Computed values

formula & space group & case & method & remark & result \\
\hline
cubic SrHg & Pm-3m, cubic & - & DFT (PBE) & - & heat of formation -0.5 eV per atom \\
orthorhombic FeN2 & Pnnm, orthorhombic & spin polarization neglected & r2SCAN meta-GGA & - & V/N 8 Å3/atom \\
monoclinic CsGaS3 & P21/c, monoclinic & - & r2SCAN+rVV10 & - & density ρ 3.51 g/cm^3; signed distance to the hull of all other phases (positive above) 13 meV per atom; atomisation energy per atom 3.62 eV per atom \\
tetragonal HfTiNb2Ge & I-4m2, tetragonal & - & r2SCAN meta-GGA & - & total magnetic moment per atom 0.0 Bohr magnetons per atom \\
VTcI6 & P31m & - & r2SCAN+rVV10 & - & density ρ 5.39 g/cm^3; signed distance to the hull of all other phases (positive above) -34 meV per atom; atomisation energy per atom 3.03 eV per atom \\
Li8Fe3Pd9 & P4/mmm & - & r2SCAN meta-GGA & the magnetic order is undecided & maximum local magnetic moment 3.19 μB; saturation magnetization 0.42 T; unsigned degree of spin polarisation at EF 29 %; min(E_non-FM) − EFM 1 meV per magnetic atom \\
KNiO2 & C2/c & - & r2SCAN meta-GGA & - & density ρ 3.03 g/cm^3; atomisation energy per atom 4.12 eV per atom \\
tetragonal BaPbF4 & P4/nmm, tetragonal & - & r2SCAN+rVV10 & - & density ρ 6.86 g/cm^3; signed distance to the hull of all other phases (positive above) 32 meV per atom; atomisation energy per atom 4.85 eV per atom \\